Crystal & System & Functional & Remark & log₁₀ of the barrier-crossing rate (s⁻¹ per free site) from the gas phase at 25 °C and 1 Torr & log₁₀ of the barrier-crossing rate (s⁻¹ per free site) from the gas phase at 250 °C and 1 Torr & log₁₀ of the barrier-crossing rate (s⁻¹ per free site) from the gas phase at 600 °C and 1 Torr & log10 of the forward rate constant (s⁻¹) at 25 °C, starting from the adsorbed reactant & log10 of the forward rate constant (s⁻¹) at 250 °C, starting from the adsorbed reactant \\
\hline
F-terminated Si(100)-(2×1) (one F per dimer atom) & etch step (*Si)2SiF2 + HCl(g) → (*Si)SiClF2 + *SiH (HCl breaking the Si-Si back bond; once the site has reacted with 1 F2), in-plane cell area of 1.18 nm² & transition-state theory on rev-vdW-DF2//r2SCAN+rVV10 & r2SCAN+rVV10 missed its lab check on barriers & -19.9 & -10.1 & -4.7 & -13.4 & -2.6 \\